Computed values

the indium gallium sulfide InGa₃S₄ in No. 64 was studied in HSE06, where its computed Eg equals 2.22 eV. Within HSE06, NaAgGaAlO4 in P21 is found to have a computed Eg of 2.88 eV. Within r2SCAN, Ag2HgAsP in Cmc21 is found to have a computed Eg of 0.48 eV. Within r2SCAN, Ti9Ge7 in I-42m is found to have a computed Eg of 0.00 eV.